* GeSe2 (P-3m1): DFT-r2SCAN volume 24 Å³ per atom